At the rev-vdW-DF2 level, CH₃NC(CH₃)NCH₂* on Ir(111) shows a shortest interfacial C–Ir bond, adsorbate C to surface Ir of 2.11 Å, a shortest interfacial N–Ir bond, adsorbate N to surface Ir of 2.06 Å, a r_max(C–N), adsorbate-internal bonds of 1.47 Å and a C-C bond length of the adsorbed species of 1.50 Å.